[hybrid DFT (HSE06)] monoclinic zirconia, carbon substituting for oxygen complexed with hafnium substituting for zirconium, charge +3, spin 1/2, on the O site with 3 Zr at a mean 2.09 Å, about C1 symmetry, nucleus: Zr with 6 O at 2.06 to 2.21 Å and 1 C at 2.33 Å, 2.33 Å from the atom with the most spin: quadrupole interaction constant eQV_zz/h for zirconium-91 = 38.4 MHz, η = 0.22, N↑ − N↓ in the atom's Voronoi cell = 0.112 electrons, net s-electron spin within the atom's projector augmented-wave sphere = 0.010 electrons, p-orbital spin population in the atom's PAW sphere = 0.006 electrons, d contribution to the site's PAW-sphere spin magnetisation = 0.074 electrons